Simulation summary

Crystal; Case; Method; Remark; ⁶⁷Zn quadrupolar coupling constant C_Q [MHz]
low-density a-InGaZnO₄ model with ρ = 5.24 g·cm⁻³; Zn atom (bonded to 4 O at 1.96 to 2.08 Å), pristine structure from quench run 8; LAK on r2SCAN geometries; "such values missed their lab check; a learned potential made the glass"; 23.9